Computed values

HSE03 predicts that IrRu (space group #141) has a density of states N(E) averaged over approximately EF ± 0.2 eV of 0.746 states/eV per atom and an average electron speed at the Fermi level of 7.343 10⁵ m/s.

DFT-HSE06 gives F6GeHg (space group #148) a lowest optical phonon frequency at Γ (imaginary shown as negative) of 85.06 cm-1.

DFT-r2SCAN gives ZnGaSbTe (space group R3m) an E_form of -0.37 eV atom⁻¹.

DFT (LDA) gives Al5P2Sb3 (space group #119) an atomic volume of 24.7 Å3/atom.